[DD-PBE0 on HSE06 geometries] rutile TiO₂, molybdenum at the titanium position, charge 0, spin 1, about C2h symmetry, nucleus: Ti with 6 O at 1.93 to 2.00 Å, 3.59 Å from the atom with the most spin, mean of 2 alike: N↑ − N↓ in the atom's Voronoi cell = 0.021 electrons
[r²SCAN on HSE06 geometries] diamond cubic Si, defect pair of gold at a substitutional site and an iron interstitial defect, charge +1, spin 1, about Cs symmetry, nucleus: Si with 4 Si at 2.34 to 2.40 Å and 1 Fe at 2.57 Å, 2.57 Å from the atom with the most spin (remark: may be spin-contaminated): N↑ − N↓ in the atom's Voronoi cell = 0.028 electrons